First-principles data

AlB3N4 (P-6m2), at 1 GPa | GFN1-xTB (tight binding) | volume 11.1 Å^3/atom
ordered In0.25Ga0.25Al0.5P (Cm, No. 8) | r²SCAN | volume 21.6 Å^3/atom
cubic CsO4Cl (F-43m), +3.6% biaxial strain in the (111) plane, other dimensions held | revPBE (remark: without LO-TO splitting) | highest Γ-point phonon frequency 997 cm-1
MoSnZr2Te8 (P2/m, No. 10) | HSE (remark: not the ground state) | maximum local spin moment 1.386 μ_B
Cd2SSe (P4/nmm) | HSE | calculated smallest valence-to-conduction band gap at the same k-point 1.504 eV
Sn2Ag3In2 (C2/m, No. 12), under +0.75% shear between [100] and [010] | GGA-PBE | calculated bandgap energy 0.00 eV
Cr3C2N (P-62m, No. 189), ε_biax = +0.8% in the (0001) plane | GGA-PBE (remark: doubtful) | volume 8.3 Å^3/atom
ordered Zr0.5Ti4.5Ge3 (Amm2, No. 38) | PET-OMat-S (machine-learned potential) | heat of formation -0.72 eV per atom